Within r²SCAN, an In atom (bonded to 5 O; 2.90 Å from the defect) at interstitial H (charge +1; as a hydroxyl; nearest metals In at 2.7 Å, In at 2.7 Å, In at 2.7 Å, In at 2.8 Å and In at 2.9 Å) in amorphous In2O3 (remark: not checked against measurements; a learned potential made the glass; without the cell's charged background, about 0.2 eV higher per unit of positive charge; with the core hole its sign may differ) is found to have an initial-state In 1s core-level shift (CLS) from the mean In binding energy in the defect-free film of 0.10 eV and an initial-state ΔBE(In 1s) vs. the same atom without the defect of 0.08 eV.
Within r2SCAN+rVV10, the band of the antisymmetric stretch of H bonded to two Si (one mode per cell) at the reacting site after the step H* + H* → H2(g) (with both atoms from the first of two neighbouring top atoms that aren't dimerised (SiH-H and SiH-H); each site atom also has an outer H) on H-covered Ge(001)-2×1, with its top layer of Si (A_cell = 2.6 nm²) (remark: the product may have lower forms) is found to have a harmonic frequency of 1618 1/cm and an ω_harm (D in place of H) of 1152 1/cm.
SrTiO3 with the perovskite structure ((110) film clamped to the lattice of SrIrO3, space group Cc, pseudocubic axes a ≤ b) was studied in PBEsol on r2SCAN+rVV10 geometries (remark: not checked against measurements; its symmetry isn't settled), where its mean Z*aa(Sr) equals 2.54 e, its site-averaged b-axis Born effective charge of strontium equals 2.54 e, its mean cc component of the Born effective charge tensor of Sr equals 2.56 e, its mean Z*aa(Ti) equals 7.12 e, its site-averaged b-axis Born effective charge of titanium equals 7.11 e and its mean cc component of the Born effective charge tensor of Ti equals 6.61 e.
Within detailed balance with unit sticking on optB88-vdW//rev-vdW-DF2, Al(CH3)F2 adsorbed on W(110) (remark: the same calculation in rev-vdW-DF2 missed its lab check on binding energies; some starts fell apart, so it may be short-lived) is found to have a log10(k_des/s⁻¹) at 200 °C of -2.0, a log10(k_des/s⁻¹) at 300 °C of 1.3 and a log10(k_des/s⁻¹) at 400 °C of 3.6.
Within r2SCAN+rVV10//rev-vdW-DF2, the reaction CH3CHCH2* → CH3CHCH* + H* on Mo(110) (remark: not checked against measurements) is found to have a ΔrE for separately adsorbed species of -0.56 eV.
Within HSE06 + Boltzmann transport with a constant mean free path, rhombohedral Hf2Be17 (space group R-3m) (geometry optimized at the r²SCAN level) (remark: the same calculation in r2SCAN missed its lab check) is found to have a nH(295 K) from the magnitude of the mean Hall coefficient of 2.20 ×10²² cm⁻³ and a Hall-effect mobility at 295 K per nm of carrier mean free path of 1.55 cm2/V·s.
the isolated neutral Cr–Br diatomic system (different orbitals for different spins, lowest state found) was studied in scalar-relativistic r2SCAN, where its N↑ − N↓ at 2 Å separation equals 5.
A C atom (in CH3; bonded to 3 H, and to Si of the surface) of reacted AlMe2(OiPr) (split into C4H10AlO (on Ni and Si) and CH3 (on Si)) on bare NiSi(010), in the setting Pnma, whose b is the shortest axis (coverage 0.44 per nm²) was studied in r2SCAN ΔSCF on r2SCAN+rVV10 geometries (remark: its lab check passed, but had no case like this; the thin slab distorts; the surface is metastable, as it has a lower form; other products may be lower), where its BE(C 1s) relative to the Fermi edge with single-line experimental calibration equals 283.59 eV.
Within LAK on r2SCAN geometries, an O atom (bonded to 3 In and 1 Ga at 2.11 to 2.22 Å) in amorphous In-Ga-O with In:Ga = 2:1 (undefected host, quenched structure no. 2) (remark: such values missed their lab check; a learned potential made the glass) is found to have a C_Q (e²qQ/h) of ¹⁷O of -1.93 MHz.
The point defect Ag(Hf) in monoclinic HfO2 (space group P2_1/c) (N↑ − N↓ equivalent to 1 μB at q = 0 and 0 μB at q = -1) was studied in r²SCAN (remark: one charge is never the lowest (negative U); the host also self-traps holes; such energies were too low in their lab check), where its E_opt (vertical), hole photoionization to the valence band from charge 0 equals 1.65 eV.
orthorhombic Ni3B (space group Pnma) was studied in RPBE//rev-vdW-DF2 (remark: not checked against measurements), where its heat of formation at 298 K from harmonic phonons equals -0.257 eV per atom.
Within HSE06 (relaxed in HSE06), O_i in a-In-Ga-O (In:Ga = 1:1) (site of a peroxide dumbbell at defect charge 0, one O lying 1.90 Å from Ga and 2.18 and 2.53 Å from two In, its partner 2.13 and 2.43 Å from two In) (remark: a learned potential made the glass; not checked against measurements, and a related check on crystals missed; one site in one model) is found to have an E_CBM - E(0/−1) of 0.77 eV, an E_CBM - E(−1/−2) of 1.21 eV, an E(0/−2) - E_VBM of 1.64 eV, an E(0/−1) - E_VBM of 1.86 eV and an E(−1/−2) - E_VBM of 1.42 eV.
Within HSE06, a C dangling bond (backed by three C, a C on a Si site of the top layer) near the interface of SiO2 on the polar faces of 4H-SiC (model 4) (0.9 Å into the 4H-SiC from interface 1, the Si face, (0001), of 4H-SiC against SiO2, total charge 0, reaction: C• + H2 → C-H + H) (remark: one path at one site in one model; this method missed its lab check) is found to have an initial-state energy on the reaction path, measured from the bare neutral dangling bond and isolated H2 of 0.20 eV, an apparent reaction barrier measured from the isolated neutral dangling bond and gaseous H2 of 0.76 eV, an EFS − E(DB⁰) − E(H2, gas) of 0.58 eV and a reaction energy from isolated reactants to isolated products of 0.45 eV.
The reaction NH3(g) + H* → NH2* + H2(g) (exchange with a surface group; the two bonds swap partners) at a surface Si atom on H-covered 4H-SiC(0001) (0.98 nm² cell) was studied in r2SCAN+rVV10 (remark: not checked against measurements), where its reactant adsorption energy (negative if bound) equals -0.10 eV, its energy of reaction between isolated reactants and isolated products equals -0.52 eV, its reaction energy to the adsorbed product state, referenced to the separated reactants, before desorption equals -0.56 eV and its desorption energy of the gaseous product equals 0.04 eV.
A B atom (bonded to 3 F, and to O of the surface) of intact adsorbed BF3 on (0001)-oriented α-Al2O3 with its surface hydroxylated to 15.3 bridging OH per nm² (at a coverage of 0.73/nm²) was studied in PBEsol ΔSCF on r2SCAN+rVV10 geometries (remark: not checked against measurements), where its EB(B 1s) − EB(B 1s of B bonded to 3 F in gas-phase BF3) equals -4.07 eV.
the coincidence interface of Cu(111) with bcc Ta(110) (14:10 surface unit cells, twist angle 10.2°, in-plane strain in Ta of 3.1% and -2.7%) was studied in RPBE (remark: the same calculation in r2SCAN missed its lab check; an idealized interface), where its work of adhesion equals 2.77 J/m2.
a single Au atom adsorbed on the Cl-passivated Si(100)-2×1 surface with one Cl per dimer atom was studied in rev-vdW-DF2 (remark: the same calculation in r2SCAN+rVV10 missed its lab check on metal adatoms; it lies within the top layers, so is no ordinary adatom), where its ΔE_ads from the free atom (negative = exothermic) equals -1.732 eV.
polar orthorhombic (Pca21) HfO2 with Zn on 9.38% of the cation sites and compensating vacancies on 4.69% of the O sites (stress-free, one quasi-random Hf29Zn3O61 cell) was studied in HSE06 (remark: not checked against measurements), where its Hill bulk modulus, BH equals 196 GPa and its arithmetic mean of the Voigt and Reuss shear moduli equals 91 GPa.
Sn on B's site beside Cl on N's site in free-standing monolayer h-BN was studied in r2SCAN+rVV10 (remark: depends on the cell's size; not checked against measurements), where its complex binding energy for neutral defects (positive means attraction) equals 3.81 eV.
Within HSE06, Mg on Si's site next to N on O's site in alpha-quartz SiO2 (space group P3221) (charge +1, spin 1, about C1 symmetry, nucleus: O with 2 Si at 1.60 to 1.64 Å, 2.82 Å from the atom with the most spin) is found to have an isotropic ¹⁷O hyperfine constant A_iso of -3.74 MHz, a ¹⁷O dipolar hyperfine coupling T (A∥ = a_iso + 2T) of -0.81 MHz, an e²qQ/h for ¹⁷O of -6.19 MHz, an asymmetry parameter of the electric-field-gradient (EFG) tensor of 0.23, an atomic spin population (Voronoi partitioning) of 0.009 electrons and an integrated s spin density inside the atomic PAW sphere of 0.001 electrons.
Within rev-vdW-DF2, the fragmentation of surface-bound SiHN(C(CH3)(NCH3))(CH3) into SiH and N,N'-dimethylacetamidinate (Me-amd) adsorbates on IrSi(011) with silicon termination (lattice constants b < a < c) (Me-amd: N,N'-dimethylacetamidinate) (remark: the saddle has no imaginary mode on a rigid slab) is found to have a transition-state N–Si bond length for the bond being broken of 2.11 Å, a net charge on the adsorbate at the saddle point (Bader partitioning) of 0.18 e and a ZPE correction to the forward barrier of -0.04 eV.
Within B3LYP-D4/C-PCM with no outer waters, aqueous-phase [Ce(C3H2O4)(OH)(H2O)6] (dodecahedral, doublet, ligand bound by 1 carboxyl O; ligand, in any protonation state: malonate) is found to have a d(O–H) of the most positively charged hydrogen of 0.970 Å, a ZPE correction of 548.5 kJ mol⁻¹ and a number of atoms coordinated to Ce of 8.
CNCNC on the (111) surface of nickel was studied in rev-vdW-DF2, where its q_Bader(ads) equals -1.15 e, its work function shift on adsorption at 1 adsorbate per 0.85 nm² equals 0.35 eV and its largest harmonic frequency of the adsorbed species equals 1268 1/cm.
Within rev-vdW-DF2, the cleavage of adsorbed CH2C(CH2)CH2O into a surface-bound trimethylenemethane ligand and one oxygen adatom on Ru(10-15) (tmm: trimethylenemethane) (remark: this method missed its lab check) is found to have an Ea from the adsorbed reactant of 0.76 eV.